monoclinic ZrTi3Au4Al4 (space group C2/m); EAM (force field) (remark: doubtful: it relaxed to a cell whose proportions differ from the given one's by over 8%); compression modulus 89 GPa
trigonal Ca3S2Se (space group P-3m1); PBEsol; ΔHf -2.16 eV/atom
InAlP2 (space group P-4m2), +3% biaxial strain in the (001) plane, other dimensions held; GFN1-xTB (tight binding); elastic strain energy 19.21 meV/atom; average in-plane normal stress (+ tensile, − compressive) 4.034 GPa
monoclinic Mg2CdZnSe4 (space group Cm); HSE06; V/N 26.2 Å³/atom
orthorhombic Ca2SnSe2S (space group Imm2); r2SCAN; lattice parameter a 4.167 Å; b 5.910 Å; unit-cell edge length c 12.57 Å; calculated density 4.170 g cm⁻³; mean nearest-neighbour (NN) spacing 2.919 Å; min. Sn–1NN distance 2.954 Å
Nb3Bi (space group Pm-3n); HSEsol; density of electronic states g(E) within roughly 0.2 eV on either side of the Fermi level 0.208 states/eV per atom
La2MgCd (space group P4/mmm); r²SCAN+D4; ΔHf -0.26 eV/atom
monoclinic Nb2MoS6 (space group Cm); r²SCAN+D3(BJ); calculated density 4.656 g cm⁻³; mean nearest-neighbour (NN) spacing 2.432 Å; lattice parameter a 12.25 Å; b 3.277 Å; unit-cell edge length c 9.689 Å; lattice angle β of the conventional cell 119.6 deg
monoclinic Pt2Br5ClI2 (space group Cm); LDA (remark: doubtful: it includes the strain energy of another functional's geometry); ΔHf -0.57 eV/atom
tetragonal Cu2Bi2O2SSe (space group P4mm); HSE06+D3(BJ); electron effective mass m* 0.31 m_e
BaOsAsO6 (space group P312); r²SCAN+rVV10 (remark: not the ground state); V/N 14.3 Å³/atom
cubic Mg4Au4Al3Ga (space group P-43m); r2SCAN; calculated density 7.245 g cm⁻³; mean nearest-neighbour (NN) spacing 2.672 Å; lattice parameter a 6.192 Å; average distance from Ga to its 4 nearest neighbors 2.709 Å; average distance from Al to its 4 nearest neighbors 2.672 Å
monoclinic BiTeS (space group C2/m), +1.2% axial strain in the [010] direction; WC; calculated band gap 0.00 eV
rhombohedral CsYTe2 (space group R3m); PBEsol; elastic modulus C33 58.86 GPa; elastic modulus C44 17.75 GPa; Hill-averaged Poisson ratio 0.265; aggregate compressional wave velocity VP 3.122 km s⁻¹; transverse elastic wave velocity in the polycrystal 1.766 km s⁻¹; elastic Debye temperature θD 174.0 K
orthorhombic Sn2F3I (space group Cmcm); PBEsol+D3; calculated band gap 2.41 eV
Ca4Cd (space group I4/m); PET-OMAD-S (machine-learned potential); V/N 35.3 Å³/atom
rhombohedral Al2HfN2 (space group R-3m); rVV10; density of electronic states g(E) within roughly 0.2 eV on either side of the Fermi level 0.312 states/eV per atom; Voigt–Reuss–Hill shear modulus 112.7 GPa; Hill-averaged Young's modulus 277.6 GPa; elastic modulus C11 374.3 GPa; elastic modulus C12 83.61 GPa; elastic modulus C13 85.91 GPa
tetragonal NbFeNiSi2 (space group I-4m2); HSE06; ΔHf -0.29 eV/atom
rhombohedral ZnHfO3 (space group R-3); PBEsol; V/N 11.4 Å³/atom
GeBi2Te4 (space group R-3m), on the lattice of SnBi2Te4; GFN1-xTB (tight binding); lowest zone-center optical phonon frequency (negative if imaginary) -150.4 cm^-1
cubic ZrWNb2 (space group Fm-3m), constrained to the ZrWMo2 lattice; r2SCAN; electron-phonon coupling strength λ 1.295; electron mean free path (EMFP) at room temperature 2.569 nm
tetragonal MgAg2TiS4 (space group I-42m); vdW-DF2; hole conductivity effective mass (directional harmonic mean) 1.840 m_e
rhombohedral In3Al2Sb3As2 (space group R3m), at 1.5 GPa; r2SCAN; density of electronic states g(E) within roughly 0.2 eV on either side of the Fermi level 0.026 states/eV per atom
trigonal PdTeSe (space group P3m1); SCAN; density of electronic states g(E) within roughly 0.2 eV on either side of the Fermi level 0.411 states/eV per atom; mean magnitude of the group velocity on the Fermi surface 6.261 10⁵ m/s